First-principles data

Calculations on Cl substituting for C in Ni3InC (R-3m) (1 in 7) with HSE06 yield a mean density of states in a window of roughly ±0.4 eV centred on E<sub>F</sub> of 0.259 states/eV per atom.

With optB88-vdW, we obtain for Ge substituting for Al (next to 3 Cu and 3 Pt) in Pt2NiCuAl6 (P3m1) (1 in 24) a mean density of states in a window of roughly ±0.4 eV centred on E<sub>F</sub> of 0.215 states/eV per atom.

Calculations on the (001) surface of Sc3Zn4Al2 (C2/m) (21.8 Å film) with r2SCAN yield a mean density of states in a window of roughly ±0.2 eV centred on E<sub>F</sub> of 0.545 states/eV per atom.

Calculations on the K<sub>2</sub>TlCl<sub>3</sub>(001) surface (Immm) (20.0 Å slab) with PBEsol yield a valence band maximum below the vacuum level of 4.87 eV.

Calculations on a (100) film of Sc5SiSe4 (about 9 Å thick ({310} on the underlying cubic axes), with Te for the outermost Se) with HSE12s yield a calculated band gap E<sub>g</sub> of 0.00 eV.

Calculations on the HfAuAl(10-10) surface (P-62m) (5.8 Å slab) with r2SCAN yield a calculated band gap E<sub>g</sub> of 0.00 eV.

Calculations on the SrH<sub>4</sub>N<sub>2</sub>(001) surface (I4<sub>1</sub>/amd) (5.5 Å slab) with PET-MAD-S 1.6 (machine-learned potential) yield a surface energy σ of 0.42 J m-2.

With mBEEF, we obtain for U<sub>4</sub>ReOsAl<sub>6</sub> (P-3m1) (remark: doubtful) a V/N of 17.5 Å^3/atom.